First-principles data

crystal	space group	system	method	remark	result
aqueous-phase silicon–nitrogen bond scission by H2F3⁻ in silicon oxynitride modeled as the Si(OSiH3)(NH2)2-NHSiH3 cluster	-	3 added explicit waters, c(etchant) = 1 mol/L, along the associative path	LC-ωPBE-D3(BJ)/SMD//B3LYP-D4	this method missed its lab check; probably overstates the barrier, as another protonated group would leave first; ωB97M-V's Si-N barriers are far below those from measured etch rates	Gibbs free energy barrier at 25 °C (largest rise from the reactants or any preceding minimum) 61.5 kJ/mol; log10(k_Eyring/s⁻¹) per bond at 25 °C with 1 mol/L etchant 2.0
the reaction Al(CH3)3* → Al(CH3)2* + CH3* on Al/Ni-terminated NiAl(110) precovered with 3.2 PF3 per nm²	-	0.94 nm² cell	RPBE//rev-vdW-DF2	this method puts whole depositions too far uphill; it may split as it lands	ΔEr (each adsorbed species calculated separately) -0.71 eV
O vacancy near the interface of HfO2/SiO2 on Si(001)	-	d = 3.6 Å on the amorphous HfO2 side of interface 3 (second SiO2/HfO2 interface), coordinated by 3 Hf	HISS	one site in one model; not converged with the cell's size; a lower structure may be missing; the same calculation in HSE06 missed its lab check	Et − Ev (+2/0), Si 0.70 eV
first TS of aqueous H2O2-mediated Si-Si bond oxidation in the silicon model cluster SiH2(SiH3)-SiH3	-	2 further explicit waters, etchant at 1 mol/L, multistep oxidation; at this point: Si-O forms	ωB97M-V/SMD//B3LYP-D4	-	Si-Si Wiberg bond order (bond to the leaving group) 0.99; net atomic charge of the silicon centre from intrinsic atomic orbitals 0.20 e; IAO partial charge of the leaving silicon atom 0.46 e
the gas-phase protolysis GeCl2(NH2)2 + NH3 → GeCl(NH2)3 + HCl	-	-	ωB97M-V//ωB97X-D3(BJ)	this method missed its lab check on activation energies; the saddle lies below the separated products	enthalpy barrier at 298 K with respect to the free reactants on the singlet potential energy surface 20.4 kJ/mol
a free-standing (100) film of 6 cation layers cut from polar orthorhombic (Pca21) Hf0.5Zr0.5O2	-	polar axis c, Hf and Zr in alternate planes, with 1 × (3 O replaced by 2 N) on each face per 26 Å² cell	one-shot HSE06 on r2SCAN+rVV10 orbitals and geometries	not checked against measurements; the bare film is only metastable	substitution energy relative to the bare film per 3 O replaced with 2 N, with NH3 as reactant and H2O as product (negative if favourable) 4.880 eV; ionisation energy change ΔIE from the bare film (bulk band-edge reference, two-face average) 0.21 eV
rhombohedral InGaZnO4 (R3m) with Mn substituting for 11.1% of the Zn (1.4×10²¹ dopants per cm³)	-	host crystal with unmixed Ga and Zn layers at its undoped r2SCAN lattice constants, regularly spaced neutral dopants, without spin-orbit effects	HSE06 on r2SCAN geometries	not checked against measurements; one dopant per cell can't show mixed charge states	host-band free-carrier count per dopant 0.00
2H-tungsten diselenide	P63/mmc	rhenium on the tungsten site, net spin moment: 0 μB for charge +1, 1 μB for charge 0	HSE06 hybrid DFT	-	total mass-weighted distortion ΔQ (+1/0) 3.36 amu^½ Å; maximum atomic displacement between charge states +1 and 0 0.17 angstrom
the gas-phase protolysis SiH2Cl2 + CH3CH2OH → SiH2ClOCH2CH3 + HCl	-	-	transition-state theory with Eckart tunneling on r2SCAN-D4//ωB97X-D3(BJ)	the same calculation in ωB97M-V missed its lab check on rates; part of the path wasn't followed, so the barrier may be higher	log10 of the high-pressure-limit rate constant (cm³ molecule⁻¹ s⁻¹) at 100 °C -18.5; log10 of the high-pressure-limit rate constant (cm³ molecule⁻¹ s⁻¹) at 200 °C -17.7; log10 of the high-pressure-limit rate constant (cm³ molecule⁻¹ s⁻¹) at 300 °C -17.2; log10 of the high-pressure-limit rate constant (cm³ molecule⁻¹ s⁻¹) at 400 °C -16.8
gaseous Ge(MeCp)2	-	name: bis(methylcyclopentadienyl)germanium	ωB97M-V without VV10//ωB97X-D3(BJ)	-	μ_tot 0.63 D
a-In–Ga–Zn–O with cation ratio In:Ga:Zn = 3:2:1	-	O atom (bonded to 3 In; 3.69 Å from the defect) at an O vacancy holding one H (charge +1; as H on metal; the missing O was bonded to 2 In, 1 Ga and 1 Zn; nearest metals Ga at 1.9 Å, Zn at 2.1 Å, In at 2.3 Å, In at 2.7 Å and In at 3.2 Å)	HSE06 on r2SCAN geometries	such values missed their lab check; a learned potential made the glass	¹⁷O quadrupole coupling constant (C_Q) 5.39 MHz
zinc oxide (ZnO)	-	gallium on the zinc site neighboring copper on the zinc site, charge +1, spin 1/2, about C1 symmetry, nucleus: O with 1 Cu at 1.92 Å and 3 Zn at 1.96 to 2.00 Å, 1.92 Å from the atom with the most spin	DD-PBE0 on HSE06 geometries	-	¹⁷O Fermi contact term -12.5 MHz; electron–nuclear dipolar coupling constant T for ¹⁷O (A∥ = A_iso + 2T) -9.69 MHz; ¹⁷O nuclear quadrupole coupling e²Qq/h -0.87 MHz; Voronoi spin population of the atom 0.052 electrons